rhombohedral RbIBrCl [R3m] was studied in AFQMC, where its cohesion energy equals 2.377 eV/atom.
Within AFQMC, tetragonal KHI$_{2}$ [I4/mcm] is found to have a cohesion energy of 2.358 eV/atom.